Computed values

Cd₆S₂Se₃Te in P31m; Stillinger-Weber (force field); bulk modulus 54 GPa
Si₂CO₆ in C2; MACE-MPA-0 (machine-learned potential); bulk modulus 90 GPa
KAgBr2 in P-3m1; PET-MAD-S 1.6 (machine-learned potential); bulk modulus 26 GPa
Nd₂Li₃Ag in R3̄m; MACE-MPA-0 (machine-learned potential); bulk modulus 29 GPa